DFT results

reaction OH* → H* + O* on Si-terminated ZrSi2(021) (axes c < a < b) by RPBE//rev-vdW-DF2 => reaction barrier measured from the adsorbed reactant 1.17 eV